transition-state theory on rev-vdW-DF2//r²SCAN+rVV10 gives the reaction [C2H3O2]* + MoO2Br2 → Br* + [C2H3O2]MoO2Br at a full inhibitor layer of acetic acid (bound by AcOH + OH* → C2H3O2* + H2O; 3.4 per nm²), less one molecule per cell, on amorphous SiO2 with 4.1 OH per 100 Å² of surface (surface cell area 1.45 nm², p = 10 Pa) (remark: not checked against measurements; one patch of a glass that a learned potential made; the slab has a lower form; with estimated vibrations) a base-10 logarithm of the unimolecular rate constant from the adsorbed state in s⁻¹ at 400 °C of 0.2.
transition-state theory on rev-vdW-DF2//r²SCAN+rVV10 gives the reaction [C2H2N3]* + Ru(EtCp)2 → EtCp* + [C2H2N3]Ru(EtCp) (Ru(EtCp)2 = bis(ethylcyclopentadienyl)ruthenium) at a full inhibitor layer of 1,2,4-triazole (bound by triazole + NH2* → C2H2N3* + NH3; 3.4 per nm²), less one molecule per cell, on a-Si3N4 with an areal density of 4.3 per nm² for NH2 and 4.3 per nm² for NH (surface cell area 1.16 nm², p = 10 Pa) (remark: not checked against measurements; from a constrained structure, not a true saddle; its edge-sharing tetrahedra may be unusually reactive; one patch of a glass that a learned potential made; the slab has a lower form; with estimated vibrations) a base-10 logarithm of the unimolecular rate constant from the adsorbed state in s⁻¹ at 250 °C of -38.1.